| Compound | Symmetry | System | Theory | Remark | Unpaired electron number in the q = +2 state | Unpaired electron number in the q = +1 state | Unpaired electron number in the q = 0 state | W local moment for q = +2 (PAW sphere) [Bohr magnetons] | W local moment for q = +1 (PAW sphere) [Bohr magnetons] | W local moment for q = 0 (PAW sphere) [Bohr magnetons] |
|---|---|---|---|---|---|---|---|---|---|---|
| GaAl3P4 | P-43m | W on Al's site, an ordered alloy | r2SCAN | the spin is unsure | 1 | 2 | 1 | 0.79 | 1.51 | 0.78 |